HSE06 hybrid DFT gives Ag<sub>2</sub>Al(100) [C2/c] (film 10.6 angstroms in thickness) a vacuum work function of 4.1 eV.

r2SCAN meta-GGA predicts that the point defect Pt<sub>Pd</sub> (site 3 of 5) in WPd<sub>12</sub>Sn<sub>3</sub> [P4/mmm] (with 4.17% platinum) has a lattice parameter along the a axis of 3.965 Å, a c lattice constant of 16.02 Å, a doped-site bond distance d<sub>avg</sub>, averaged over the 12 nearest neighbours of 2.840 Å and a change in average atomic volume of 0.066 %.